Simulation summary

DFT (r2SCAN) predicts that CoPdNi6Ge4 (cobalt palladium nickel germanide) (P4mm) (1 + 1 superlattice) has an electronic density of states near the Fermi level (within about 0.4 eV) of 0.443 states/eV per atom.

SCAN+rVV10 gives GaP (gallium phosphide) (P42/mnm) a harmonic average of the effective mass of holes over crystal directions of 0.299 m₀. When GaP (F-43m) is measured, the hole mass is 0.67 m_e (300 K).

DFT (LDA) gives CuScS2 (I-42d) (remark: doubtful: it includes the strain energy of another functional's geometry) an enthalpy of formation of -1.32 eV atom⁻¹.

DFT (r2SCAN) gives CdPbSTe (R3m) a cell volume per atom of 32.8 Å³ per atom.

DFT (r2SCAN) predicts that the Ba-Sr-Ag-Al compound BaSrAg4Al2 (Amm2) (1 + 1 superlattice) has an enthalpy of formation of -0.21 eV atom⁻¹.

rSCAN predicts that AgSb (silver antimonide) (Pmma) has an electronic density of states near the Fermi level (within about 0.4 eV) of 0.348 states/eV per atom.

DFT (r2SCAN) gives NbRuO4 (niobium ruthenium oxide) (Pmn21) (2 + 2 superlattice) an average distance between Nb and its 6 nearest neighbours of 2.015 Å.

hybrid DFT (HSE06) gives the Cs-Rb-K-Bi compound Cs3RbK2Bi2 (P3m1) an enthalpy of formation of -0.42 eV atom⁻¹.